DFT results

LAK on r²SCAN geometries gives Mo-doped ZnO (P63mc, 6.25% of Zn sites substituted, 2.6×10²¹ cm⁻³) (periodic array of neutral dopants, at the undoped r2SCAN lattice, no spin-orbit coupling) (remark: not checked against measurements) a mean energy of the second-lowest majority-spin Mo d level in the conduction band (above the valence band edge) of 3.66 eV, a bottom of the second-lowest majority-spin Mo d level in the conduction band (above the valence band edge) of 3.17 eV, a top of the second-lowest majority-spin Mo d level in the conduction band (above the valence band edge) of 4.34 eV, a filling of the second-lowest majority-spin Mo d level in the conduction band of 1 % and a share on Mo of the second-lowest majority-spin Mo d level in the conduction band of 56 %.

DFT (r2SCAN) predicts that Mo-doped ZnO (P63mc, 2.78% of Zn sites substituted, 1.2×10²¹ cm⁻³) (periodic array of neutral dopants, at the undoped r2SCAN lattice, site symmetry 3m, no spin-orbit coupling) (remark: not checked against measurements) has a mean energy of the second-lowest majority-spin Mo d level in the conduction band (above the valence band edge) of 3.34 eV, a bottom of the second-lowest majority-spin Mo d level in the conduction band (above the valence band edge) of 3.13 eV, a top of the second-lowest majority-spin Mo d level in the conduction band (above the valence band edge) of 3.81 eV, a filling of the second-lowest majority-spin Mo d level in the conduction band of 0.0 % and a share on Mo of the second-lowest majority-spin Mo d level in the conduction band of 56 %.